First-principles data

At the r²SCAN+rVV10 level, SiMe3(NMe2) adsorbed on Ge(100)-(2×1), with one Cl on each dimer atom (coverage 0.78 per nm², intact) shows a shortest nonbonded distance from adsorbate N to surface Cl of 2.88 Å.